Computed values

Mg$_{4}$CuGa (I422, #97), biaxial ε$_{∥}$ = +0.8%, (110) plane by DFT (r2SCAN) -> cell volume per atom 19.0 Å³ per atom
Fe4CoAl2 (R-3m) by DFT (r2SCAN) (remark: doubtful) -> ΔH$_{f}$ -0.23 eV per atom
PbSnMgTe$_{3}$ (C2/m, #12), C2-ordered, unlike-pair fraction 57% by DFT (r2SCAN) -> cell volume per atom 31.2 Å³ per atom
Rh$_{2}$Ni$_{12}$CuAg (Cmmm, #65) by DFT (PBEsol) -> calculated band gap E$_{g}$ 0.00 eV
ordered Hf$_{0.75}$Zr$_{0.25}$O$_{2}$ (P-4m2, #115), in the Hf$_{3}$TiO$_{8}$ lattice by hybrid DFT (HSE06) -> calculated direct band gap 6.187 eV
La2Ni4CuSi3 (P-4m2) by hybrid DFT (HSE06) (remark: doubtful: it includes the strain energy of another functional's geometry) -> ΔH$_{f}$ -0.66 eV per atom
B$_{5}$PAs$_{2}$Sb$_{2}$ (Imm2, #44) by DFT (PBEsol) (remark: doubtful: the gap is so narrow that the bands may be inverted) -> directional harmonic mean hole mass ⟨1/m$_{h}$*⟩⁻¹ 0.233 m_0
Y$_{5}$FeAg$_{4}$ (P4/mmm, #123) by DFT (PBEsol) -> ΔH$_{f}$ -0.23 eV per atom